Computed values

r²SCAN+rVV10 run on pristine rutile TiO2(110) after substitution of 2 Cl for each of 3.5 O/nm², in-plane supercell area: 1.15 nm2 (remark: sensitive to the slab's thickness) finished: energy of the highest occupied electronic state in the slab's upper half, with the vacuum level at zero = -8.12 eV, LUMO level of the upper half of the slab relative to vacuum = -6.11 eV
HSE06//r²SCAN+rVV10 run on initially bare Si0.5Ge0.5(100), with buckled dimers (p(2×2)), after adsorbing 6.5 HCl per nm², in-plane supercell area: 1.23 nm2 (remark: a rebuilt layer, which a real surface needn't reach; one random arrangement of the alloy; r2SCAN+rVV10 missed its lab check on level shifts) finished: energy of the highest occupied electronic state in the slab's upper half, with the vacuum level at zero = -5.99 eV, LUMO level of the upper half of the slab relative to vacuum = -3.98 eV